Computed values

Compound & Space group & System & Functional & Remark & Result \\
\hline
pristine m-ZrO$_2$(-111) & - & ordered monolayer of the carboxylic acid C13H23F3O2 (R-COOH → RCOO* + H*, R = 12,12,12-trifluorododecyl, H* on a surface anion), areal density 4.51 nm⁻², 2-molecule supercell & BEEF-vdW on rev-vdW-DF2 geometries & this kind of calculation missed its lab check; such changes were mostly too negative & change in work function after coating, taken as the vacuum-level step with band bending neglected 1.58 eV \\
AlN(10-10) with 1 ML of NH$_2$ on Al and 1 ML of H on N (1 ML = one per top-layer atom of that element) & - & Cl atom (in Cl3Si; bonded to Si; Cl-Si 2.09 Å; one of 2 alike) of the adsorbed product of the step N-H* + SiCl4 → N-SiCl3* + HCl, 1.08 nm⁻² coverage & r²SCAN+rVV10 & the product may have lower forms & height along the surface normal, measured from the adsorbate-free slab's topmost heavy atom 2.7 Å \\
beta-gallia & - & sodium-on-gallium substitution, at the Ga site with 6 O neighbors (average distance 2.00 Å), spin moment 1 μB in the -1 charge state and 0 μB in the -2 charge state & HISS & the host also self-traps holes; such barriers missed their lab check, and real ones can be far lower & Marcus hole-capture barrier, q = -2 0.08 eV \\
Co & P63/mmc & cleavage through a sheet of Hf on Co sites in the (0001) plane, 4.78 Hf per nm² or 1 per 4 primitive cells of the plane, neutral cell, cut between atomic planes 1.98 Å apart, with Hf in the crystal before cleaving & DFT-PBEsol & - & Bader charge on Hf 1.27 e; closest Hf-Co contact 2.457 Å; magnetic moment on the Hf atom 0.40 μ_B; out-of-plane expansion at the sheet 0.23 Å \\